First-principles data

* Ta at the Rh/α-Al2O3 coincidence phase boundary, (111) plane of Rh against the Al-terminated (0001) plane of α-Al2O3, one solute per 0.75 nm² of interface, lattice-matched at 3:1 surface cells with a 30° twist, mismatch strain of -2.2% and -2.2% taken up by Al2O3: r²SCAN (remark: not checked against measurements; an idealized interface, with no sites tried inside the Al2O3; the cell's two interfaces act on each other across the thin layer; the host has moments that may be an artifact) segregation energy at the preferred site with respect to the substitutional position in bulk Rh (negative = exothermic) -0.36 eV
* Co at the Σ5 (310)[001] symmetric tilt grain boundary in fcc Rh, one solute atom per 0.91 nm²: PBEsol (remark: the same calculation in r2SCAN missed its lab check) segregation energy at the preferred site with respect to the substitutional position in bulk Rh (negative = exothermic) -0.19 eV
* Cl at the Rh(111)/β-Si3N4(0001) coincidence interface, Rh-site substitutional solute 0.7 Å off the interface plane, 1 solute per 1.56 nm², 25:3 surface-cell ratio, 30° in-plane rotation, Si3N4 under 2% and 2% strain: r²SCAN (remark: not checked against measurements; an idealized interface, with no sites tried inside the Si3N4) segregation energy from substitutional solution in bulk rhodium (negative when the solute is bound) -1.31 eV
* S at the Rh/TaN coincidence phase boundary, (111) plane of Rh against the N-terminated (0001) plane of WC-type TaN, one solute per 1.00 nm² of interface, lattice-matched at 16:13 surface cells with a 13.9° twist, mismatch strain of 1.5% and 1.5% taken up by TaN: PBEsol (remark: not checked against measurements; an idealized interface, with no sites tried inside the TaN) segregation energy at the preferred site with respect to the substitutional position in bulk Rh (negative = exothermic) -1.25 eV